DFT results

PBEsol predicts that Ru: the Ru(0001) surface with 4 N added, structure 5a4850 has an energy referenced to the starting point of -2.79 eV.